According to DFT-HSE06, Ca2CdZnSe2S2 [Pmm2] (1 + 1 superlattice) has an average distance between S and its 4 nearest neighbours of 2.603 angstrom. According to DFT-PBEsol, Cu3FeSe2S2 [Cmm2] (superlattice period 1 + 1) has an average distance between S and its 4 nearest neighbours of 2.229 angstrom. At the DFT-r2SCAN level, ordered Cu2GeTe0.5S0.5Se2 [Cm] (superlattice period 2 + 2) shows an average distance between S and its 4 nearest neighbours of 2.342 angstrom and an average distance between Te and its 4 nearest neighbours of 2.579 angstrom. At the DFT-r2SCAN level, Cu2AuGaSe2S2 [Fmm2] (superlattice period 1 + 1) shows an average distance between S and its 4 nearest neighbours of 2.314 angstrom.